Computed values

| Formula | Symmetry | System | Theory | Remark | E_f − E_f,min for C sites, Ni-rich limit bounded by zero native defect formation energy [eV] | E_f − E_f,min for C sites, Si-rich limit bounded by zero native defect formation energy [eV] | ΔEf relative to the most stable C site (midpoint chemical potentials) [eV] |
|---|---|---|---|---|---|---|---|
| dinickel silicide | Pnma | substitutional C (C_Ni) in the off-centre configuration, Ni (4c), 1NN: Si, 2.29 Å | DFT-r2SCAN | not checked against measurements | 1.81 | 0.00 | 0.29 |